DFT results

Within ωB97M-V//ωB97X-D3(BJ), the process H2NO(g) + e⁻ → HNO(g) + H⁺(g) + 2e⁻ (remark: not checked against measurements) is found to have an E_th (thermochemical, 0 K) of 16.23 eV.
an isolated pair of neutral Cl and K atoms (lowest electronic state found, relative to the separate atoms) was studied in scalar-relativistic MP2 (remark: not checked against measurements), where its E_int at R = 1.6 Å equals 8.878 eV, its E_int at R = 1.8 Å equals 2.189 eV, its E_int at R = 2 Å equals -1.477 eV and its E_int at R = 2.2 Å equals -3.312 eV.
monoclinic C4OsSc3 (space group C2/m, #12) (r²SCAN geometry, b < c < a setting) was studied in PBEsol + Boltzmann transport with a constant mean free path (remark: not checked against measurements), where its relative resistivity change in a transverse magnetic field (orbital effect, averaged over three axes, B times mean free path of 100 T nm) equals 2.3 %, its relative resistivity change in a transverse magnetic field (orbital effect, averaged over three axes, B times mean free path of 1000 T nm) equals 63 %, its three-axis-averaged longitudinal orbital magnetoresistance at Bλ = 100 T·nm equals 1.3 % and its three-axis-averaged longitudinal orbital magnetoresistance at Bλ = 1000 T·nm equals 21 %.
The reaction Al(hfac)* + F* + Hhfac(g) → Al(hfac)2* + HF(g) at a top Al atom (originally bonded to 5 F) on alpha-AlF3 (01-12), 5-fold coordinated site (1.92 nm^2 surface supercell) was studied in r2SCAN+rVV10 (remark: not checked against measurements; a state may be metastable), where its ΔE_uptake of the ligand equals 0.89 eV.
monoclinic (P21/c) ZrO2 with Ge on 6.25% of the cation sites (clamped to the polar phase's (111) plane at -1% biaxial strain, in its own lowest orientation, one quasi-random Zr30Ge2O64 cell) was studied in r2SCAN+rVV10 (remark: the monoclinic phase is strongly distorted), where its theoretical density equals 5.800 g/cc and its effective frequency of the polar phonons equals 305 cm⁻¹.
Zn(Mg) in magnesium oxide (charge 0, atom: Mg with 6 O at 2.10 Å, 3.0 Å from the defect) was studied in r²SCAN, where its Mg Bader charge q (ground state) equals 1.67 e and its Δq_Bader(Mg) relative to the pristine bulk equals 0.00 e.
Within transition-state theory on HSE06-D3(BJ)//r2SCAN+rVV10, (1-ethyl-1,4-cyclohexadiene)(ethylbenzene)ruthenium adsorbed on a full inhibitor layer of bis(dimethylamino)dimethylsilane (bound by SiMe2(NMe2)2 + H* → SiC4H12N* + C2H7N; 2.1 per nm²) on amorphous SiO2 with 4.1 OH per nm² (1.45 nm² cell) (remark: not checked against measurements; one patch of a glass that a learned potential made; the slab has a lower form; with estimated vibrations) is found to have a k_B T² d ln k_des/dT for molecular desorption at 250 °C of 0.82 eV, a common logarithm of k_des in s⁻¹ for the molecularly adsorbed species leaving intact at 150 °C of 9.3, a common logarithm of k_des in s⁻¹ for the molecularly adsorbed species leaving intact at 250 °C of 11.2 and a common logarithm of k_des in s⁻¹ for the molecularly adsorbed species leaving intact at 350 °C of 12.5.
polar orthorhombic (Pca21) HfO2 with Nd on 6.25% of the cation sites and compensating vacancies on 1.56% of the O sites (zero external stress, one Hf30Nd2O63 SQS supercell, one domain, index 1 for the long axis and 3 for the polar axis, pointing along P relative to fluorite) was studied in r²SCAN (remark: not checked against measurements), where its C11 equals 352 GPa, its C22 equals 383 GPa, its C33 equals 382 GPa, its C23 equals 125 GPa, its C13 equals 105 GPa and its C12 equals 136 GPa.
Within r2SCAN-D4/SMD//B3LYP-D4, the aqueous cleavage of the Ge-O bond of GeCl3-OGeH3 (a cluster model of GeO2) by H3PO4 (3 further explicit waters, etchant at 1 mol/L, associative path) (remark: this method missed its lab check; the change with temperature is unreliable) is found to have a decadic logarithm of the Eyring–Polanyi rate per bond in s⁻¹ at 80 °C with etchant at 1 mol dm⁻³ of 2.9 and a decadic logarithm of the Eyring–Polanyi rate per bond in s⁻¹ at 160 °C with etchant at 1 mol dm⁻³ of 2.7.
gaseous WCl3(NH2)3 was studied in PBE0-D3(BJ), where its dipole moment μ equals 7.38 D, its highest occupied molecular orbital (HOMO) energy equals -8.02 eV, its computed H-L gap equals 4.73 eV, its zero-point vibrational correction equals 222.3 kJ mol⁻¹, its S°(298 K) equals 424 J/(mol K) and its harmonic ν̃ of the most intense IR band equals 687 cm⁻¹.
surface decomposition of TaCl2* to TaCl* + Cl* on the Si termination of TaSi2(10-12) was studied in rev-vdW-DF2 (remark: this method puts whole depositions too far uphill), where its energy of reaction with all species adsorbed separately equals -0.12 eV.
Within DD-PBE0 on HSE06 geometries, Zn(Si) in β-silicon nitride (space group P63/m, #176) (charge 0, spin 1, about Cs symmetry, nucleus: Si with 4 N at 1.66 to 1.76 Å, 3.52 Å from the atom with the most spin, mean of 2 alike) (remark: the isotropic part lacks core polarization) is found to have an isotropic hyperfine constant a(²⁹Si) of 3.00 MHz and a ²⁹Si anisotropic HFCC A_aniso (A∥ = A_iso + 2A_aniso) of -0.21 MHz.
Within r2SCAN on r2SCAN+rVV10 geometries, a substrate-free ZrO2 film 4 cation layers thick, cut parallel to the (110) plane of the non-polar Pbcn crystal (2 adsorbed H2O per face per 39 Å² surface unit cell, indices based on a 5.0 × 5.6 × 5.2 Å unit cell) (remark: not checked against measurements; the Pbcn crystal isn't quite a minimum; it may have no barrier to the lower form; only metastable) is found to have an E_rel w.r.t. monoclinic P21/c bulk and H2O(g) at 0 K of 122.1 meV per cation.
An O atom (bonded to 1 In, 2 Ga and 1 Zn; to 1 In, 1 Ga and 1 Zn without the defect; 3.07 Å from the defect) at an O vacancy (charge +2; the missing O was bonded to 1 In, 1 Ga and 2 Zn; nearest metals Zn at 1.6 Å, In at 2.3 Å, Zn at 2.3 Å, Ga at 2.7 Å and In at 3.4 Å) in amorphous InGaZnO4 (cooled at 270 K/ps) was studied in r²SCAN (remark: not checked against measurements; a learned potential made the glass; without the cell's charged background, about 0.2 eV higher per unit of positive charge; with the core hole its sign may differ), where its initial-state O 1s core-level binding energy shift relative to the O average in the defect-free film equals 0.35 eV and its ΔE_B(O 1s, initial state) with respect to the same site in the defect-free cell equals 0.13 eV.
Within DD-r2SCAN, a vacancy of O in monoclinic HfO2 (space group P21/c) (on the O site with 4 Hf neighbours at a mean 2.20 Å, net spin 0 μB at charge 0 and 1 μB at charge -1) is found to have a mass-weighted lattice relaxation ΔQ between the 0 and -1 charge states of 2.34 amu^½ Å and a maximum atomic displacement between charge states 0 and -1 of 0.10 Å.
Within r2SCAN on rescaled PBEsol geometries, cleavage through a sheet of Cu on Fe sites in the (110) plane of Fe (space group Im-3m) (4.55 Cu per nm² or 1 per 4 primitive cells of the plane, neutral cell, cut between atomic planes 1.97 Å apart) (remark: the same calculation in PBEsol missed its lab check) is found to have a change in relaxed work of separation per Cu atom (bulk-to-surface segregation energy, negative if embrittling) of -0.62 eV and a relative change in relaxed cleavage energy compared with the pristine crystal of -8.4 %.